First-principles data

At the optB86b-vdW level, an antiparallel bilayer of boron phosphide on MoS2 midway between AbA Ba and AbA Cb stacking (sites lettered from the bottom, anions in capitals, strained to a common lattice) (remark: not checked against measurements; sensitive to the choice of valence shells) shows an energy relative to AbA Ba stacking of -5.44 meV per unit cell and an interlayer spacing between the facing atomic planes of 3.411 Å.